1. cubic Y₂O₃, Ge–Hf defect pair (GeY–HfY), defect charge -2, sites: Y (6 × O at 2.28 Å) and Y (6 × O at 2.25–2.33 Å): r²SCAN (remark: such values missed their lab check, which had only other elements) Y 3d binding-energy shift from the defect-free crystal in the initial-state approximation (average of 2 atoms 2.9 Å from the defect center) -0.26 eV, Y 3d initial-state CLS (binding-energy scale, perfect-crystal reference) of one atom at a distance of 3.2 Å from the defect centre -0.64 eV, Y 3d initial-state CLS (binding-energy scale, perfect-crystal reference) of one atom at a distance of 3.9 Å from the defect centre -0.61 eV, Y 3d initial-state CLS (binding-energy scale, perfect-crystal reference) of one atom at a distance of 4.4 Å from the defect centre -0.81 eV, Y 3d initial-state CLS (binding-energy scale, perfect-crystal reference) of one atom at a distance of 4.8 Å from the defect centre -0.61 eV, Y 3d initial-state CLS (binding-energy scale, perfect-crystal reference) of one atom at a distance of 5.4 Å from the defect centre -0.62 eV